First-principles data

When an ordered monolayer of the phosphonic acid C12H24F3O3P (R-PO(OH)2 → RPO3H* + ½ H2, R = 12,12,12-trifluorododecyl) on bare (111)-oriented aluminum surface (surface density 4.84 molecules per nm², 1 in each cell) is calculated with rev-vdW-DF2 (remark: this kind of calculation missed its lab check; such changes were mostly too negative; a thicker slab binds a little more weakly), the ΔΦ is -0.46 eV.